Pt9Zn2Ga (No. 123) by DFT (r2SCAN) → ε2^inter(0.5 eV) 53, ε2^inter(0.75 eV) 35, ε2^inter(1 eV) 33, ε2^inter(1.25 eV) 29, ε2^inter(1.5 eV) 27, ε2^inter(2 eV) 31
AgSn2Se3S (No. 166) by r²SCAN+rVV10 → ε2^inter(0.5 eV) 1.0, ε2^inter(0.75 eV) 0.08, ε2^inter(1 eV) 0.00, ε2^inter(1.25 eV) 0.03, ε2^inter(1.5 eV) 1.9, ε2^inter(2 eV) 3.9